DFT results

hexagonal BN, Ru_{B} center / hybrid DFT (HSE06) (remark: further charges may be stable) / transition level below conduction band (-2/-3) 0.01 eV